Task: estimate the HSEsol result for Ba2SrCaS4 (#10).
Answer: theoretical widest gap in the density of states around E_F 2.939 eV and theoretical highest occupied to lowest unoccupied eigenvalue gap 2.939 eV

Q: What does HSE06 give for a neutral Mo-on-Mg antisite defect (Mo_Mg) in MgZr2Mo (#123) (32-site supercell)?
A: The electronic DOS in a window of about ±0.4 eV centered on the Fermi energy is 0.778 states/eV per atom.